PBEsol+SOC predicts that the (110) surface of Sc2HfGa (P4/mmm) (9.0 Å film) has a density of states within about 0.2 eV of the Fermi level of 1.240 states/eV per atom.

As measured, MgF2 (rutile, P42/mnm) has a shear modulus of 54.6 GPa (single crystal, 293 K, Hill average from single-crystal constants, ultrasonic pulse). As measured, MgF2 (tetragonal, P42/mnm) has a Young's modulus of 138.5 GPa. PBEsol gives fluorite-type MgF2 (Fm-3m) a hole mass (harmonic mean over directions) of 1.951 m_e, a shear modulus (Hill average) of 38.44 GPa, a Young's modulus (Hill average) of 103.7 GPa, an elastic constant C11 of 282.0 GPa, an elastic constant C12 of 30.52 GPa and an elastic constant C44 of 12.28 GPa.